- (101)-oriented alpha-cristobalite SiO2 with a silanol number of 4.9 OH/nm2 (all single silanols), reaction O-W(NtBu)2(NMe2)* + NH3 → O-W(NtBu)2(NH2)* + HNMe2 (co-reactant's ligand exchange; following O-H* + W(NtBu)2(NMe2)2 → O-W(NtBu)2(NMe2)* + HNMe2; the grafted W is bonded to one O of the surface), cell area 1.63 nm²: r2SCAN+rVV10 (remark: not checked against measurements) reactant adsorption energy (negative if bound) -0.71 eV, final-state energy with the by-product desorbed, referenced to the isolated reactants 0.47 eV, overall reaction energy at the most favourable site found (isolated reactants → isolated products) 0.30 eV, reaction energy ΔE_r before product desorption, referenced to the separated reactants 0.11 eV, desorption energy of the gas-phase product 0.36 eV